Simulation summary

Within DFT (LDA), the tantalum tungsten selenide TaW₃Se₈ (#187) (+2% uniaxial deformation along [112̄0], cell otherwise fixed) is found to have a calculated band gap E_g of 0.00 eV.